Calculated properties

We ran HSE06 ΔSCF on r2SCAN+rVV10 geometries on a surface Ga atom (bonded to 3 O, and to N of the adsorbate; 0.2 Å below the adsorbate-free surface's top heavy atom; one of 3 alike) beside intact adsorbed Hf(NMe2)4 on beta-Ga2O3 (010) (clean surface) (surface coverage 0.73 nm⁻²) (remark: its lab check passed, but had no case like this; the surface is metastable, as it has a lower form; partly dissociated, with a bond stretched by over 18%; its calibration, in a metal, may not carry over; a bond of the surface opens) and found that its Ga 2p3/2 binding energy (referenced to the vacuum level of the adsorbate-free surface, calibrated to one measured line) is 1123.05 eV.